Relaxed structures from a DFT study of O on Sb's site at the Ga core of the 30° Shockley partial in GaSb (F-43m)

They can include metastable forms and reference structures, such as a clean host or a free molecule. Learned potentials proposed many of the starting structures, and made any amorphous part.

The defect in the dipole's cell (Ga288OSb287, charge +1), relaxed in r2SCAN:
576
Lattice="23.1983 -21.2788 1.0439 21.9976 21.2788 -0.9209 0 0 17.3492" pbc="T T T"
Sb 13.515 10.196 -0.375
Ga 31.079 11.062 -0.321
Sb 18.606 6.64 -0.195
Sb 26.13 6.629 -0.173
Ga 21.116 7.514 -0.165
Ga 28.627 7.496 -0.226
Sb 28.598 10.149 -0.231
Sb 21.088 10.169 -0.175
Ga 23.595 11.047 -0.174
Ga 16.044 11.06 -0.241
Sb 16.07 13.724 -0.206
Ga 26.096 14.585 -0.166
Ga 18.673 3.987 -0.126
Sb 23.595 13.703 -0.133
Ga 18.595 14.597 -0.138
Sb 26.123 17.241 -0.085
Sb 18.656 17.255 -0.045
Ga 21.179 18.152 -0.024
Ga 23.845 0.436 0.058
Ga 16.466 0.453 0.062
Sb 14.023 -0.481 0.153
Ga 14.041 -3.144 0.306
Ga 29.1 -3.102 0.286
Sb 31.697 -7.476 0.449
Ga 11.614 -6.829 0.499
Sb 11.632 -4.215 0.509
Sb 9.083 -7.585 0.637
Ga 34.171 -6.443 0.612
Sb 34.183 -3.696 0.569
Ga 6.611 -3.133 0.772
Ga 36.796 -3.032 0.945
Sb 6.648 -0.454 0.934
Ga 4.21 0.479 1.046
Sb 44.576 -0.459 1.185
Ga 42.096 0.444 1.251
Sb 4.565 3.121 1.307
Sb 36.754 -0.407 1.425
Ga 7.121 3.99 1.377
Sb 7.18 6.654 1.483
Ga 37.212 3.955 1.611
Sb 37.311 6.62 1.648
Ga 9.716 7.505 1.698
Sb 12.361 3.047 1.834
Sb 34.732 2.966 1.79
Ga 32.369 7.558 1.787
Sb 32.345 10.196 1.818
Ga 12.251 11.116 1.764
Sb 14.81 6.644 1.868
Sb 29.902 6.61 1.928
Sb 17.312 10.18 1.94
Ga 27.345 11.032 1.946
Sb 10.368 -0.675 2.005
Ga 29.949 3.945 2.009
Ga 14.866 3.982 1.952
Sb 22.374 6.627 2.012
Ga 17.329 7.521 1.958
Ga 24.875 7.506 2
Sb 24.845 10.158 1.99
Ga 19.828 11.055 1.991
Sb 19.841 13.713 2.033
Sb 27.336 13.683 1.982
Ga 22.353 14.596 2.047
Sb 19.944 3.093 2.066
Sb 27.459 3.093 2.052
Ga 22.443 3.975 2.073
Sb 22.402 17.253 2.137
Ga 24.909 18.15 2.112
Sb 25.156 -0.459 2.216
Ga 20.106 0.445 2.244
Ga 27.646 0.452 2.189
Ga 22.766 -17.261 2.348
Sb 17.617 -0.448 2.291
Ga 12.737 0.439 2.265
Sb 20.26 -18.168 2.38
Sb 22.838 -14.603 2.43
Ga 25.352 -13.709 2.443
Ga 22.829 -6.648 2.445
Sb 22.773 -3.991 2.374
Ga 17.758 -3.102 2.398
Ga 25.277 -3.111 2.385
Ga 17.812 -13.751 2.49
Sb 17.838 -11.09 2.518
Sb 25.388 -11.044 2.477
Ga 20.339 -10.193 2.474
Ga 27.908 -10.147 2.528
Sb 20.326 -7.535 2.458
Sb 27.923 -7.472 2.506
Ga 15.318 -6.663 2.536
Sb 15.277 -4.009 2.484
Sb 30.432 -3.853 2.515
Ga 30.455 -6.557 2.593
Ga 10.34 -3.264 2.615
Sb 32.943 -11.09 2.696
Ga 12.853 -10.226 2.656
Sb 12.839 -7.583 2.691
Ga 32.886 -2.663 2.711
Sb 35.472 -7.473 2.759
Ga 7.829 -6.717 2.823
Sb 7.844 -4.073 2.886
O 32.762 -0.723 2.867
Ga 34.472 0.368 2.897
Ga 38.012 -6.65 2.999
Ga 8.11 0.452 2.994
Sb 38.062 -3.993 3.094
Ga 40.605 -3.123 3.174
Sb 3.043 -0.46 3.219
Ga 0.568 0.455 3.283
Sb 40.811 -0.46 3.384
Ga 38.33 0.417 3.464
Sb 8.431 3.069 3.532
Sb 38.519 3.089 3.718
Ga 36.109 7.538 3.831
Ga 10.998 3.887 3.926
Ga 33.626 4.118 3.896
Sb 10.994 6.579 3.899
Sb 33.597 6.73 3.95
Ga 13.512 7.511 4.01
Sb 13.514 10.193 3.96
Ga 31.097 11.049 4.012
Sb 31.286 2.892 4.055
Sb 18.598 6.633 4.143
Ga 28.644 7.5 4.097
Sb 28.605 10.153 4.099
Ga 16.04 11.063 4.098
Sb 16.061 13.729 4.135
Ga 31.567 0.114 4.205
Sb 16.151 3.094 4.164
Sb 23.715 3.085 4.249
Ga 18.666 3.977 4.215
Ga 26.202 3.971 4.22
Sb 26.145 6.623 4.16
Ga 21.109 7.511 4.173
Sb 21.087 10.167 4.16
Ga 23.594 11.05 4.163
Sb 23.605 13.707 4.202
Ga 18.584 14.602 4.204
Ga 26.11 14.591 4.168
Sb 26.158 17.252 4.248
Sb 28.957 -0.496 4.322
Sb 18.638 17.26 4.3
Ga 21.157 18.155 4.318
Sb 21.406 -0.452 4.397
Ga 16.298 0.448 4.429
Ga 23.893 0.436 4.372
Sb 23.995 -18.16 4.51
Ga 26.518 -17.259 4.526
Ga 21.513 -3.104 4.533
Sb 13.796 -0.476 4.546
Ga 19.01 -17.272 4.559
Sb 19.075 -14.618 4.638
Sb 26.595 -14.601 4.616
Ga 21.578 -13.726 4.604
Sb 21.598 -11.07 4.638
Ga 24.105 -10.186 4.64
Sb 24.091 -7.531 4.622
Ga 19.077 -6.648 4.628
Sb 19.022 -3.994 4.564
Sb 26.534 -4.008 4.581
Ga 14.013 -3.126 4.647
Ga 29.033 -3.132 4.63
Ga 29.12 -13.719 4.683
Sb 29.161 -11.051 4.71
Ga 16.603 -10.192 4.696
Sb 16.585 -7.541 4.688
Ga 26.603 -6.659 4.655
Sb 14.119 -11.105 4.787
Ga 31.685 -10.168 4.834
Sb 31.709 -7.483 4.788
Ga 11.551 -6.655 4.845
Sb 34.261 -3.84 4.824
Ga 34.223 -6.542 4.889
Sb 11.526 -3.984 4.861
Sb 9.076 -7.581 4.973
Ga 6.67 -3.145 5.102
Sb 6.912 -0.477 5.211
Ga 36.826 -3.077 5.278
Ga 4.411 0.453 5.336
Ga 34.851 0.659 5.377
Sb 44.481 -0.454 5.542
Ga 41.994 0.45 5.613
Sb 4.592 3.112 5.632
Sb 37.182 -0.454 5.694
Ga 7.135 3.982 5.695
Sb 7.19 6.649 5.807
Ga 37.343 4.051 5.912
Sb 34.858 3.212 6.037
Sb 37.36 6.689 5.984
Ga 9.722 7.505 6.027
Ga 32.362 7.544 6.149
Ga 12.254 11.111 6.102
Sb 12.32 3.028 6.191
Ga 29.987 3.87 6.212
Sb 14.796 6.626 6.211
Sb 29.911 6.555 6.221
Sb 32.345 10.185 6.167
Ga 14.845 3.958 6.296
Sb 22.377 6.626 6.344
Ga 17.319 7.509 6.296
Ga 24.878 7.502 6.326
Sb 17.307 10.17 6.275
Sb 24.844 10.155 6.324
Ga 19.825 11.049 6.326
Ga 27.344 11.025 6.277
Sb 27.33 13.676 6.324
Sb 19.949 3.092 6.4
Sb 27.478 3.069 6.374
Ga 22.448 3.973 6.406
Sb 19.844 13.708 6.364
Ga 22.355 14.597 6.378
Ga 24.917 18.158 6.434
Sb 25.164 -0.46 6.545
Sb 32.737 -0.465 6.543
Ga 20.131 0.443 6.537
Ga 27.669 0.424 6.49
Sb 22.41 17.254 6.461
Sb 17.649 -0.452 6.562
Sb 20.232 -18.167 6.716
Ga 22.745 -17.267 6.687
Sb 22.77 -3.989 6.718
Ga 17.759 -3.107 6.721
Ga 25.269 -3.11 6.726
Sb 22.821 -14.611 6.767
Ga 17.853 -13.71 6.824
Ga 25.333 -13.72 6.782
Sb 25.367 -11.063 6.813
Ga 20.353 -10.178 6.813
Sb 20.33 -7.524 6.801
Sb 27.886 -7.524 6.841
Ga 22.833 -6.644 6.785
Sb 15.279 -4.015 6.802
Sb 30.383 -3.973 6.83
Ga 12.571 0.423 6.766
Sb 17.855 -11.061 6.858
Ga 27.885 -10.184 6.868
Ga 15.323 -6.67 6.859
Ga 30.403 -6.634 6.93
Sb 32.943 -11.091 7.03
Ga 12.851 -10.236 6.953
Sb 12.841 -7.594 6.953
Ga 32.92 -3.087 6.95
Sb 35.473 -7.484 7.104
Ga 10.309 -3.26 7.14
Ga 7.822 -6.728 7.166
Ga 38.007 -6.649 7.348
Sb 7.82 -4.088 7.259
Sb 38.058 -3.986 7.459
Ga 40.598 -3.114 7.529
Sb 3.092 -0.45 7.475
Ga 7.936 0.478 7.5
Ga 0.612 0.457 7.555
Sb 10.291 -0.667 7.753
Sb 40.764 -0.451 7.797
Ga 38.285 0.492 7.947
Sb 8.39 3.092 7.889
Sb 38.509 3.146 8.082
Sb 10.982 6.587 8.241
Ga 36.113 7.563 8.173
Ga 10.975 3.899 8.276
Ga 33.639 4.008 8.273
Sb 33.629 6.662 8.286
Sb 13.513 10.19 8.3
Ga 31.081 11.053 8.341
Ga 13.506 7.51 8.35
Ga 28.646 7.46 8.399
Sb 28.605 10.123 8.418
Ga 16.042 11.055 8.434
Sb 16.168 3.094 8.501
Sb 31.178 3.108 8.455
Ga 18.672 3.986 8.546
Ga 26.213 3.962 8.541
Sb 18.604 6.64 8.479
Sb 26.14 6.613 8.488
Ga 21.114 7.515 8.506
Sb 21.085 10.17 8.498
Ga 23.592 11.048 8.496
Sb 16.072 13.718 8.468
Sb 23.592 13.705 8.54
Ga 18.596 14.595 8.537
Ga 26.093 14.589 8.502
Ga 31.357 0.475 8.607
Sb 23.719 3.08 8.579
Sb 26.12 17.245 8.588
Sb 18.662 17.253 8.63
Sb 28.893 -0.465 8.694
Sb 21.37 -0.45 8.734
Ga 23.869 0.43 8.696
Ga 16.466 0.455 8.736
Ga 21.183 18.153 8.652
Sb 24.001 -18.162 8.836
Sb 14.023 -0.481 8.827
Ga 19.018 -17.265 8.912
Ga 26.525 -17.266 8.851
Sb 26.596 -14.61 8.943
Ga 21.581 -13.724 8.947
Sb 19.007 -3.986 8.903
Sb 26.554 -3.994 8.911
Ga 21.501 -3.101 8.871
Sb 19.079 -14.61 8.982
Ga 29.123 -13.739 9.015
Sb 21.603 -11.067 8.978
Sb 29.155 -11.072 9.046
Ga 16.597 -10.186 9.036
Ga 24.108 -10.184 8.98
Sb 16.571 -7.534 9.03
Sb 24.096 -7.528 8.961
Ga 26.605 -6.65 8.991
Ga 19.066 -6.642 8.967
Ga 14.041 -3.146 8.98
Ga 29.065 -3.113 8.953
Sb 14.099 -11.067 9.126
Sb 31.692 -7.511 9.127
Ga 31.678 -10.188 9.175
Ga 11.614 -6.832 9.171
Sb 11.632 -4.217 9.182
Sb 34.244 -3.91 9.187
Sb 9.084 -7.593 9.305
Ga 34.214 -6.589 9.251
Ga 6.609 -3.132 9.446
Ga 36.789 -3.045 9.625
Sb 6.643 -0.453 9.608
Ga 4.202 0.478 9.721
Sb 44.591 -0.459 9.856
Ga 42.118 0.449 9.922
Sb 4.56 3.119 9.982
Sb 36.945 -0.397 10.081
Ga 7.117 3.987 10.053
Sb 7.176 6.649 10.159
Ga 37.322 4.063 10.291
Sb 37.359 6.698 10.326
Ga 9.713 7.499 10.375
Sb 12.36 3.049 10.509
Sb 34.835 3.228 10.474
Sb 14.805 6.651 10.55
Ga 32.364 7.569 10.452
Sb 32.347 10.205 10.487
Ga 12.255 11.095 10.451
Ga 14.864 3.987 10.629
Ga 29.938 3.99 10.636
Sb 29.89 6.64 10.586
Ga 17.329 7.52 10.634
Sb 17.309 10.179 10.617
Ga 27.347 11.029 10.592
Sb 27.337 13.681 10.643
Sb 10.367 -0.675 10.679
Sb 19.947 3.092 10.736
Sb 27.461 3.089 10.722
Ga 22.448 3.971 10.735
Sb 22.378 6.624 10.679
Ga 24.88 7.502 10.658
Sb 24.847 10.155 10.656
Ga 19.827 11.055 10.667
Sb 19.839 13.713 10.711
Ga 22.351 14.596 10.723
Sb 32.532 -0.445 10.818
Ga 27.605 0.439 10.834
Sb 22.402 17.253 10.815
Ga 24.909 18.149 10.789
Sb 25.126 -0.458 10.885
Ga 12.736 0.439 10.939
Ga 20.121 0.445 10.908
Ga 22.764 -17.267 11.023
Sb 22.773 -3.988 11.049
Sb 17.628 -0.445 10.961
Sb 20.259 -18.166 11.054
Sb 22.832 -14.611 11.104
Ga 25.343 -13.727 11.118
Ga 20.354 -10.176 11.149
Sb 20.331 -7.523 11.133
Ga 22.832 -6.642 11.119
Ga 17.761 -3.1 11.073
Ga 25.274 -3.109 11.055
Ga 17.853 -13.706 11.167
Sb 17.856 -11.057 11.193
Sb 25.367 -11.069 11.152
Ga 27.882 -10.191 11.202
Sb 27.876 -7.531 11.177
Ga 15.321 -6.66 11.21
Sb 15.279 -4.005 11.158
Sb 30.352 -3.986 11.169
Ga 12.856 -10.221 11.329
Ga 30.391 -6.647 11.266
Ga 10.34 -3.266 11.288
Ga 32.858 -3.062 11.256
Ga 34.821 0.718 11.294
Sb 32.94 -11.099 11.373
Sb 12.841 -7.579 11.365
Sb 35.479 -7.507 11.453
Ga 7.832 -6.721 11.492
Sb 7.845 -4.076 11.558
Ga 38.013 -6.658 11.672
Ga 8.106 0.452 11.668
Sb 38.071 -3.997 11.765
Ga 40.618 -3.129 11.853
Sb 3.04 -0.46 11.898
Ga 0.563 0.454 11.967
Sb 40.89 -0.475 12.078
Ga 38.429 0.397 12.178
Sb 8.431 3.069 12.208
Sb 38.538 3.087 12.402
Ga 36.121 7.564 12.515
Ga 10.998 3.888 12.603
Ga 33.629 4.189 12.629
Sb 10.993 6.581 12.577
Sb 33.595 6.79 12.634
Ga 13.509 7.52 12.698
Ga 28.621 7.547 12.743
Sb 13.507 10.206 12.66
Ga 31.101 11.053 12.685
Sb 16.154 3.096 12.838
Sb 31.208 3.116 12.789
Sb 18.601 6.632 12.817
Sb 26.139 6.633 12.829
Ga 21.114 7.509 12.844
Sb 21.09 10.165 12.833
Sb 28.598 10.188 12.762
Ga 23.599 11.047 12.832
Ga 16.039 11.063 12.776
Sb 16.057 13.728 12.814
Ga 26.114 14.584 12.838
Sb 23.708 3.09 12.92
Ga 18.67 3.976 12.887
Ga 26.191 3.98 12.876
Sb 23.607 13.704 12.874
Ga 18.582 14.598 12.885
Sb 26.16 17.246 12.921
Ga 23.886 0.442 13.048
Ga 31.265 0.442 12.959
Sb 18.638 17.256 12.985
Ga 21.158 18.152 12.999
Sb 28.811 -0.457 13.052
Sb 21.403 -0.449 13.076
Ga 16.305 0.45 13.101
Sb 23.991 -18.162 13.189
Ga 19.022 -17.271 13.244
Ga 26.515 -17.263 13.204
Sb 19.026 -3.989 13.24
Sb 26.544 -3.996 13.25
Ga 21.518 -3.101 13.21
Sb 13.801 -0.474 13.219
Sb 19.085 -14.614 13.316
Sb 26.591 -14.606 13.293
Ga 21.585 -13.724 13.282
Sb 21.601 -11.066 13.315
Ga 24.107 -10.184 13.316
Sb 24.09 -7.527 13.299
Ga 26.6 -6.652 13.329
Ga 19.083 -6.642 13.305
Ga 14.015 -3.124 13.321
Ga 29.047 -3.102 13.292
Ga 29.116 -13.726 13.361
Sb 29.154 -11.06 13.386
Ga 16.612 -10.178 13.374
Sb 16.59 -7.53 13.365
Sb 14.126 -11.083 13.465
Ga 31.679 -10.179 13.513
Sb 31.697 -7.501 13.46
Ga 11.553 -6.651 13.519
Sb 11.528 -3.981 13.535
Sb 34.245 -3.874 13.493
Sb 9.079 -7.577 13.647
Ga 34.214 -6.56 13.577
Ga 6.671 -3.148 13.776
Ga 34.936 0.742 13.795
Ga 36.818 -3.085 13.935
Sb 6.912 -0.479 13.886
Ga 4.411 0.452 14.014
Sb 44.489 -0.458 14.238
Ga 42.004 0.446 14.326
Sb 4.593 3.111 14.309
Sb 37.177 -0.469 14.358
Ga 7.137 3.984 14.373
Sb 7.191 6.652 14.485
Ga 37.351 4.061 14.589
Sb 34.873 3.22 14.721
Sb 37.369 6.698 14.661
Ga 9.723 7.509 14.707
Ga 32.364 7.575 14.842
Ga 12.24 11.15 14.802
Sb 12.323 3.029 14.866
Ga 29.89 4.068 14.873
Sb 14.799 6.626 14.888
Sb 29.869 6.7 14.91
Sb 32.347 10.211 14.852
Sb 32.803 -0.391 15.044
Ga 14.848 3.957 14.972
Sb 22.378 6.627 15.021
Ga 17.322 7.51 14.971
Ga 24.878 7.507 15.001
Sb 17.31 10.171 14.95
Sb 24.844 10.158 14.999
Ga 19.829 11.047 15.001
Ga 27.344 11.028 14.958
Sb 19.847 13.705 15.041
Sb 27.331 13.678 15.001
Sb 19.95 3.094 15.077
Sb 27.445 3.107 15.056
Ga 22.447 3.975 15.082
Ga 22.358 14.592 15.053
Sb 22.412 17.25 15.139
Ga 24.92 18.152 15.109
Sb 17.651 -0.452 15.238
Ga 20.131 0.446 15.217
Ga 27.589 0.458 15.201
Sb 25.114 -0.451 15.257
Sb 20.235 -18.169 15.404
Ga 22.748 -17.267 15.37
Sb 22.823 -14.61 15.447
Sb 22.778 -3.984 15.396
Ga 17.762 -3.105 15.397
Ga 25.281 -3.103 15.401
Ga 12.574 0.423 15.439
Ga 17.86 -13.703 15.499
Ga 25.335 -13.716 15.46
Sb 17.86 -11.054 15.535
Sb 25.37 -11.057 15.49
Ga 20.358 -10.173 15.491
Ga 27.887 -10.175 15.542
Sb 20.335 -7.519 15.479
Sb 27.888 -7.512 15.514
Ga 15.326 -6.664 15.536
Ga 22.837 -6.638 15.464
Sb 15.281 -4.01 15.478
Sb 30.38 -3.952 15.492
Ga 12.857 -10.223 15.632
Sb 12.844 -7.583 15.631
Ga 30.406 -6.621 15.595
Ga 32.891 -3.022 15.588
Sb 32.942 -11.084 15.711
Sb 35.446 -7.427 15.823
Ga 7.824 -6.728 15.841
Ga 10.31 -3.26 15.814
Sb 7.821 -4.088 15.933
Ga 38 -6.645 16.024
Sb 38.043 -3.987 16.128
Ga 40.586 -3.112 16.206
Sb 3.097 -0.454 16.156
Ga 0.619 0.455 16.243
Ga 7.939 0.478 16.174
Sb 10.293 -0.667 16.426
Sb 40.716 -0.45 16.492
Ga 38.203 0.467 16.642
Sb 8.394 3.091 16.564
Ga 31.196 0.719 16.76
Sb 38.485 3.119 16.764
Ga 36.117 7.566 16.85
Sb 10.985 6.587 16.916
Ga 10.977 3.898 16.951
Ga 33.677 4.011 16.966
Sb 33.636 6.666 16.968
Ga 13.507 7.513 17.024
Sb 31.146 3.284 17.071
Sb 16.171 3.091 17.175
Ga 26.196 3.981 17.228
Sb 23.709 3.086 17.266
Sb 21.355 -0.449 17.426
Sb 28.927 -0.447 17.38
Sb 24.008 -18.161 17.515
Ga 26.53 -17.261 17.528
Ga 21.501 -3.101 17.547
Ga 19.001 -17.278 17.595
Sb 26.602 -14.602 17.62
Ga 21.576 -13.725 17.625
Sb 24.109 -7.516 17.638
Ga 19.066 -6.642 17.644
Sb 19.008 -3.987 17.579
Sb 26.576 -3.97 17.591
Sb 19.071 -14.619 17.659
Ga 29.128 -13.726 17.692
Sb 21.605 -11.066 17.655
Sb 29.162 -11.054 17.721
Ga 16.598 -10.186 17.712
Ga 24.113 -10.175 17.658
Sb 16.572 -7.534 17.706
Ga 26.622 -6.63 17.67
Sb 14.101 -11.066 17.803
Ga 31.684 -10.165 17.852
